DFT results

Compound & Space group & Case & Method & Result \\
\hline
La4AuAg2In & R-3m & - & r2SCAN & unit-cell parameter a 5.428 angstrom; unit-cell parameter c 26.57 angstrom \\
calcium tungstate (CaWO$_4$) & C2/c, monoclinic & Mo substituting for W, 1 out of 4 & r2SCAN & unit-cell parameter a 7.424 angstrom; b lattice parameter 11.37 angstrom; unit-cell parameter c 5.250 angstrom; mean dopant–neighbour distance over the 4 closest atoms 1.781 angstrom; change in cell volume per atom -0.142 % \\